Computed values

crystal, functional, remark, "defect segregation energy, E_seg, from the RhAl bulk to the boundary (negative for attraction) [eV]"
diffusion of the pair of substitutional Ti and a vacancy on Al sites along the Σ5 (310)[001] symmetric tilt grain boundary in CsCl-type RhAl, RPBE, not checked against measurements, -0.69